First-principles data

Compound & Symmetry & Theory & Result \\
\hline
potassium metathiosilicate & C2/m & r2SCAN+rVV10 & cell volume per atom 26.5 A^3/atom \\
Cs2AuInCl6 & I4/mmm & r2SCAN+rVV10 & magnetic moment 0.00 μB per atom \\
Sr2FeInO5 & Ima2 & r2SCANh & cell volume per atom 14.6 A^3/atom \\
LiF·H2O & P2 & r2SCAN+rVV10 & ρ 1.91 g/cc; cohesive energy per atom 3.87 eV/atom \\